* As1 Sb2 Sc3 Se3 Te6, 2D slab: WC (remark: doubtful) IP 5.84 eV